Simulation summary

HSE06-D3(BJ)//r2SCAN+rVV10 predicts that the reaction O-H* + O-NbF4* → (O)2NbF3* + HF (later ligand exchange; following O-H* + NbF5 → O-NbF4* + HF; the grafted Nb is bonded to one O and one OH of the surface) on OH-terminated amorphous SiO2 (4.1 OH/nm²) (1.45 nm² cell) (remark: not checked against measurements; one patch of a glass that a learned potential made) has a reaction energy to the separated products of 1.30 eV, a reaction energy to infinitely separated products (best site among those sampled) of 1.09 eV, a reaction energy to the adsorbed products, before desorption of 1.09 eV and a desorption energy of the gaseous product of 0.20 eV. r2SCAN+rVV10//rev-vdW-DF2 predicts that the reaction CH3OH* → CH3O* + H* on Mo(110) precovered with 8.9 Cl per nm² (1.12 nm² cell) (remark: not checked against measurements; the layer rearranges into a higher form than its reference, and a lower one may exist) has a ΔE of reaction with adsorbates at infinite separation of -1.07 eV. RPBE//rev-vdW-DF2 predicts that the reaction Al(EtCp)(CH3)* → Al(EtCp)* + CH3* on Al-terminated Ni2Al3(10-11) (remark: this method puts whole depositions too far uphill; an adsorbate's ring lies on the surface, and has nearly left its metal) has a ΔE of reaction with adsorbates at infinite separation of -0.94 eV. RPBE//rev-vdW-DF2 predicts that NH3(a) → NH2(a) + H(a) on the Ir(211) surface with a preadsorbed fluorine density of 14.6 atoms/nm² (1.09 nm² cell) (remark: not checked against measurements; the layer rearranges into a lower form than its reference; the layer rearranges into a higher form than its reference, and a lower one may exist; the layer has a lower arrangement that the search missed) has a ΔE of reaction with adsorbates at infinite separation of 2.31 eV. rev-vdW-DF2 gives the reaction COOH* → COH* + O* on Rh(100) (remark: not checked against measurements) a ΔE of reaction with adsorbates at infinite separation of 0.07 eV. optB88-vdW//rev-vdW-DF2 gives cyclo[CCCHCHCH]* ⟶ CHCHCHCC* on HfN(100) with mixed Hf/N termination (remark: not checked against measurements) a ΔE of reaction with adsorbates at infinite separation of 0.40 eV. optB88-vdW//rev-vdW-DF2 gives the CH2CHCH2* → CH2CHCH* + H* step on a θ-CuAl2(101) slab with mixed Al/Cu termination (remark: not checked against measurements; the surface itself rearranges) a ΔE of reaction with adsorbates at infinite separation of 0.21 eV.